Calculated properties

| crystal | symmetry | theory | remark | E_mix (ref. V2GaC and V2GaB, both R3m) [meV per atom] |
|---|---|---|---|---|
| V4Ga2BC | Pm | TPSS | doubtful: it includes the strain energy of another functional's geometry | -9.651 |